DFT results

Calculations on CoF2 (P42/mnm) with r2SCAN+U yield a net magnetization of 0.00 Bohr magnetons per atom.
Calculations on Li3TaS4 (P-43m) with r2SCAN+rVV10 yield a net magnetization of 0.00 Bohr magnetons per atom.
Calculations on ScVB4 (scandium vanadium boride) (#191) with DFT (r2SCAN) yield a net magnetization of 0.00 Bohr magnetons per atom.
Calculations on CuGaGe2P4 (I-42m) with DFT (r2SCAN) yield a net magnetization of 0.00 Bohr magnetons per atom.
Calculations on NaTaB2O6 (#8) with hybrid DFT (HSE06) yield a net magnetization of 0.00 Bohr magnetons per atom.
Calculations on CaNi2As2 (calcium nickel arsenide) (#139) with DFT (r2SCAN) yield a net magnetization of 0.00 Bohr magnetons per atom.
Calculations on gallium orthoarsenate (GaAsO4) (#121) with DFT (r2SCAN) yield a net magnetization of 0.00 Bohr magnetons per atom.
Calculations on Nb2O4(TeO3) (#19) with r2SCAN+D4 yield a net magnetization of 0.00 Bohr magnetons per atom.